According to r2SCAN meta-GGA, Fe3Co3Pt2 (Pmm2, No. 25) has a formation energy of -0.13 eV per atom.